Relaxed structures from a DFT study of these cases:
- a regular Si-Si bond with added N near the interface of SiO2 on Si0.75Ge0.25(001) strained to Si
- a regular Si-Si bond near the interface of SiO2 on Si0.75Ge0.25(001) strained to Si

They can include metastable forms and reference structures, such as a clean host or a free molecule. Learned potentials proposed many of the starting structures, and made any amorphous part.

A periodic cell (Ge20H6NO69Si113, net moment 1 μB), relaxed in HSE06:
209
Lattice="10.8886 0 0 0 10.8886 0 0.5327 0.1803 30.2467" pbc="T T T"
O 2.829 8.197 0.17
O 8.339 2.716 0.269
Si 1.671 7.104 0.604
Si 3.944 9.321 0.638
Si 1.286 1.288 0.73
Si 4.419 4.119 0.659
Si 9.154 9.106 0.737
Si 7.263 1.576 0.781
Si 9.452 3.786 0.847
Si 7.465 7.379 0.76
Si 2.824 5.42 1.847
Si 5.59 8.2 1.934
Si 2.823 0.029 1.972
Si 8.322 5.523 1.964
Si 0.099 8.199 1.958
Si 5.688 2.763 2.063
Si 8.302 10.845 2.086
Si 0.061 2.621 2.185
Si 4.212 6.774 3.245
Si 4.216 1.392 3.313
Si 1.514 4.076 3.312
Si 1.47 9.541 3.334
Si 7.006 4.145 3.39
Si 9.704 6.799 3.358
Si 6.86 9.545 3.388
Si 9.622 1.271 3.502
Si 2.87 8.158 4.631
Si 2.879 2.749 4.686
Ge 0.139 5.402 4.741
Ge 5.529 5.434 4.72
Si 8.296 8.174 4.677
Si 8.313 2.741 4.756
Ge 0.12 10.804 4.821
Ge 5.506 10.895 4.766
Ge 1.521 1.381 6.113
Ge 6.929 1.391 6.146
Si 9.662 4.039 6.148
Si 4.188 4.061 6.127
Ge 1.534 6.821 6.104
Ge 6.943 6.824 6.106
Si 4.151 9.481 6.109
Si 9.601 9.454 6.157
Si 5.538 2.734 7.51
Si 11.01 2.698 7.514
Si 2.859 5.421 7.502
Si 8.292 5.405 7.472
Si 10.989 8.131 7.494
Si 5.537 8.167 7.481
Si 2.834 10.85 7.486
Si 8.283 10.852 7.505
Si 4.171 1.353 8.818
Si 1.501 4.042 8.845
Si 6.941 4.058 8.846
Si 9.632 6.761 8.829
Si 1.462 9.494 8.833
Si 6.904 9.499 8.846
Si 9.639 1.328 8.856
Si 4.197 6.804 8.854
Si 2.862 2.704 10.211
Si 8.292 2.696 10.204
Ge 5.554 5.405 10.231
Ge 10.974 5.365 10.209
Si 8.277 8.123 10.168
Si 2.831 8.172 10.197
Ge 5.499 10.866 10.204
Ge 10.983 10.825 10.255
Ge 1.521 1.343 11.636
Ge 6.887 1.367 11.604
Si 4.199 4.025 11.622
Si 9.635 3.994 11.621
Ge 1.492 6.764 11.58
Ge 6.949 6.794 11.64
Si 9.581 9.424 11.593
Si 4.123 9.536 11.611
Si 10.941 8.063 12.943
Si 5.495 8.195 12.914
Si 8.201 10.785 12.907
Si 5.534 2.72 13.049
Si 11.012 2.678 13
Si 8.288 5.328 12.989
Si 2.869 5.393 12.963
Si 2.841 10.871 13.087
Si 9.581 1.24 14.197
Si 1.534 4.042 14.332
Si 9.645 6.649 14.339
Si 4.207 6.825 14.266
Si 1.392 9.424 14.284
Si 6.818 9.491 14.32
Si 6.927 4.052 14.416
Si 4.225 1.378 14.475
Si 8.337 8.175 15.515
Si 10.611 10.489 15.505
Si 8.326 2.576 15.635
Si 2.776 8.108 15.619
Ge 5.745 5.715 15.703
Si 2.997 2.903 15.812
Ge 11.052 5.35 15.779
Ge 5.595 10.879 15.889
N 9.459 9.366 16.162
O 0.342 0.33 16.816
Si 10.025 3.525 16.906
O 2.166 2.166 17.037
Si 4.137 4.617 17.035
Si 3.931 9.555 17.012
Si 1.731 6.599 17.072
Si 7.258 1.202 17.212
Si 0.638 1.794 17.437
O 2.918 5.582 17.572
Ge 7.262 7.665 17.704
H 2.975 10.482 17.673
Si 8.841 9.518 17.764
O 8.275 0.148 17.972
H 9.544 3.937 18.24
O 6.729 2.214 18.369
O 4.918 4.098 18.359
O 1.075 7.324 18.379
Si 5.31 8.652 18.623
O 9.981 9.083 18.84
O 0.496 1.55 19.01
Si 6.258 3.58 19.087
O 7.454 4.691 19.102
O 9.702 6.421 19.302
Si 10.712 7.703 19.324
Si 8.084 6.167 19.441
O 5.743 10.015 19.442
O 4.806 7.587 19.771
Si 10.977 1.306 20.528
O 5.824 3.24 20.592
O 9.371 1.163 20.773
O 11.238 8.105 20.802
O 7.836 6.408 21.034
Si 5.614 10.477 20.987
O 0.76 10.797 21.029
O 4.702 0.897 21.133
O 0.614 2.607 21.292
O 3.252 3.034 21.274
Si 4.6 7.716 21.381
Si 4.734 2.467 21.498
O 7.089 10.812 21.523
O 3.094 7.261 21.732
Si 11.022 9.455 21.684
O 1.599 4.986 21.815
O 4.909 9.256 21.792
Si 8.626 0.206 21.854
O 9.426 9.687 21.886
Si 1.833 3.374 21.99
O 5.594 6.76 22.209
Si 7.085 6.204 22.454
Si 2.395 6.122 22.639
O 7.061 4.649 22.917
O 5.25 2.677 23.015
O 0.83 9.244 23.117
O 8.72 0.916 23.291
O 3.565 5.32 23.419
O 1.776 2.839 23.503
O 7.758 7.064 23.646
O 1.455 6.787 23.757
Si 6.273 3.593 23.865
H 2.237 3.301 24.208
Si 0.728 8.127 24.273
O 10.092 7.754 24.56
Si 8.114 1.235 24.74
O 7.264 2.608 24.667
O 5.429 4.437 24.96
Si 3.999 5.174 24.955
Si 8.634 7.279 24.986
O 7.192 10.864 25.207
O 2.834 4.248 25.61
O 4.088 6.621 25.639
O 1.397 8.685 25.609
O 9.367 1.472 25.731
O 8.724 5.866 25.785
O 8.026 8.444 25.94
O 5.496 8.85 25.996
Si 6.924 9.603 26.194
H 2.888 10.66 26.151
O 0.791 2.731 26.406
Si 4.594 7.707 26.721
Si 2.205 9.502 26.737
Si 10.188 2.265 26.865
Si 2.065 3.6 26.876
O 9.379 3.634 27.205
Si 8.983 5.208 27.24
O 3.312 8.465 27.351
O 3.128 2.641 27.613
O 5.296 4.184 27.693
O 6.949 10.216 27.695
O 1.643 4.812 27.839
O 5.443 6.867 27.825
O 10.193 6.046 27.945
O 1.162 10.021 27.858
O 5.381 1.476 27.997
O 10.365 1.21 28.089
O 7.622 5.357 28.088
Si 4.58 2.847 28.281
Si 6.045 5.464 28.371
Si 6.16 0.265 28.748
Si 0.588 5.553 28.804
Si 11.025 10.805 28.824
O 9.922 9.762 29.406
O 1.389 6.754 29.522
H 7.721 7.322 29.574
O 5.109 10.227 29.558
O 7.222 0.968 29.726
O 4.42 3.14 29.864
O 10.927 4.48 29.868
H 2.374 2.379 29.977
O 5.794 5.37 29.974
O 0.893 0.393 30.162

A periodic cell (Ge20H6NO69Si113, charge -1), relaxed in HSE06:
209
Lattice="10.8886 0 0 0 10.8886 0 0.5327 0.1803 30.2467" pbc="T T T"
O 2.803 8.175 0.163
O 8.316 2.693 0.262
Si 1.647 7.081 0.602
Si 3.917 9.3 0.638
Si 1.259 1.266 0.731
Si 4.391 4.099 0.658
Si 9.127 9.085 0.727
Si 7.237 1.557 0.778
Si 9.43 3.763 0.842
Si 7.438 7.357 0.754
Si 2.795 5.397 1.845
Si 5.564 8.176 1.929
Si 8.296 5.5 1.957
Si 0.07 8.174 1.95
Si 2.794 10.892 1.972
Si 5.659 2.739 2.058
Si 8.273 10.821 2.079
Si 10.923 2.599 2.184
Si 4.184 6.749 3.241
Si 4.189 1.366 3.311
Si 1.487 4.053 3.312
Si 1.44 9.513 3.33
Si 6.979 4.12 3.383
Si 9.677 6.774 3.354
Si 6.833 9.521 3.385
Si 9.594 1.245 3.496
Si 2.839 8.129 4.628
Si 2.85 2.721 4.684
Ge 0.109 5.376 4.741
Ge 5.499 5.404 4.713
Si 8.266 8.145 4.675
Si 8.282 2.712 4.75
Ge 0.089 10.775 4.816
Ge 5.479 10.868 4.765
Ge 1.49 1.351 6.108
Ge 6.902 1.364 6.146
Si 4.16 4.033 6.124
Si 9.63 4.009 6.143
Ge 1.506 6.793 6.105
Ge 6.91 6.792 6.099
Si 4.122 9.45 6.105
Si 9.572 9.425 6.154
Si 5.509 2.706 7.51
Si 10.978 2.666 7.509
Si 2.831 5.39 7.502
Si 8.256 5.371 7.466
Si 5.505 8.131 7.477
Si 10.958 8.102 7.493
Si 2.802 10.818 7.481
Si 8.255 10.822 7.506
Si 4.141 1.318 8.81
Si 1.468 4.008 8.838
Si 9.593 6.728 8.818
Si 1.433 9.464 8.834
Si 6.874 9.46 8.837
Si 9.611 1.298 8.859
Si 6.911 4.027 8.851
Si 4.168 6.771 8.859
Si 2.833 2.67 10.2
Si 8.26 2.66 10.209
Ge 10.929 5.329 10.194
Ge 5.528 5.377 10.241
Si 2.796 8.138 10.2
Si 8.243 8.086 10.167
Ge 5.467 10.822 10.19
Ge 10.955 10.793 10.26
Ge 1.499 1.314 11.637
Ge 6.851 1.315 11.592
Si 4.164 3.984 11.616
Si 9.598 3.97 11.625
Ge 1.441 6.725 11.565
Si 9.549 9.387 11.591
Si 4.1 9.495 11.611
Ge 6.924 6.767 11.658
Si 2.825 5.363 12.937
Si 10.895 8.015 12.945
Si 5.453 8.151 12.934
Si 8.162 10.736 12.906
Si 5.51 2.671 13.031
Si 10.984 2.652 12.994
Si 8.245 5.287 13.012
Si 2.823 10.836 13.085
Si 9.548 1.209 14.174
Si 1.518 4.01 14.324
Si 4.191 6.724 14.256
Si 1.368 9.381 14.262
Si 6.802 9.434 14.343
Si 6.828 4.036 14.411
Si 9.593 6.626 14.369
Si 4.206 1.347 14.478
Si 10.596 10.468 15.481
Si 8.295 2.58 15.582
Si 2.777 8.064 15.572
Si 8.31 8.149 15.596
Ge 5.842 5.814 15.709
Si 3.004 2.9 15.815
Ge 11.049 5.338 15.773
Ge 5.61 10.87 15.897
N 9.452 9.375 16.179
O 0.373 0.332 16.758
Si 10.001 3.509 16.87
Si 4.195 4.636 16.929
O 2.158 2.184 17.047
Si 3.932 9.513 16.969
Si 1.758 6.576 17.058
Si 7.301 1.226 17.212
Si 0.629 1.789 17.404
O 2.951 5.562 17.525
H 2.965 10.424 17.639
Ge 7.356 7.811 17.817
Si 8.917 9.581 17.815
O 8.369 0.231 17.981
H 9.512 3.909 18.207
O 4.957 4.107 18.282
O 6.787 2.249 18.373
O 1.134 7.294 18.392
Si 5.313 8.665 18.605
O 10.137 9.158 18.825
O 0.471 1.513 18.977
Si 6.282 3.627 19.045
O 7.47 4.75 19.105
O 9.737 6.478 19.321
Si 10.779 7.738 19.315
O 5.676 10.06 19.419
Si 8.116 6.221 19.45
O 4.811 7.61 19.774
Si 10.974 1.324 20.502
O 5.822 3.29 20.555
O 9.372 1.191 20.78
O 0.4 8.13 20.811
Si 5.598 10.508 20.962
O 4.702 0.937 21.131
O 7.876 6.424 21.059
O 0.766 10.838 21.057
O 0.615 2.651 21.225
O 3.253 3.076 21.245
Si 4.613 7.745 21.375
Si 4.74 2.514 21.458
O 7.087 10.824 21.481
O 3.109 7.294 21.746
Si 11.029 9.479 21.676
Si 8.62 0.211 21.829
O 1.599 5.022 21.79
O 4.915 9.287 21.793
Si 1.827 3.408 21.942
O 9.425 9.695 21.854
O 5.606 6.786 22.209
Si 7.096 6.228 22.454
Si 2.394 6.149 22.625
O 7.07 4.676 22.935
O 5.243 2.72 22.983
O 0.801 9.271 23.131
O 8.693 0.895 23.284
O 3.552 5.332 23.413
O 1.747 2.862 23.454
O 1.447 6.805 23.745
O 7.755 7.087 23.66
Si 6.265 3.61 23.853
H 2.219 3.308 24.161
Si 0.721 8.14 24.27
O 10.095 7.754 24.591
Si 8.086 1.228 24.725
O 7.241 2.604 24.653
Si 3.981 5.17 24.946
O 5.413 4.439 24.957
Si 8.63 7.286 24.997
O 7.161 10.861 25.206
O 2.815 4.236 25.594
O 4.059 6.609 25.648
O 1.407 8.691 25.603
O 9.338 1.462 25.721
O 8.706 5.867 25.791
O 8.021 8.451 25.954
O 5.485 8.83 25.99
Si 6.905 9.597 26.192
H 2.885 10.666 26.176
O 0.77 2.712 26.384
Si 4.579 7.694 26.722
Si 2.2 9.5 26.744
Si 10.166 2.25 26.851
Si 2.04 3.586 26.854
O 9.365 3.624 27.195
Si 8.962 5.196 27.239
O 3.306 8.463 27.358
O 3.1 2.629 27.599
O 5.269 4.168 27.686
O 6.919 10.207 27.694
O 1.608 4.796 27.817
O 5.429 6.852 27.823
O 1.145 10.008 27.859
O 5.346 1.46 27.992
O 10.165 6.033 27.953
O 10.346 1.194 28.074
O 7.598 5.329 28.084
Si 4.548 2.833 28.275
Si 6.022 5.444 28.369
Si 6.128 0.252 28.747
Si 0.565 5.53 28.8
Si 10.999 10.79 28.819
O 9.895 9.745 29.393
O 1.373 6.728 29.514
H 7.692 7.301 29.567
O 5.08 10.211 29.557
O 7.193 0.958 29.716
O 4.386 3.127 29.856
O 10.908 4.452 29.86
H 2.348 2.352 29.973
O 5.768 5.348 29.97
O 0.859 0.379 30.159
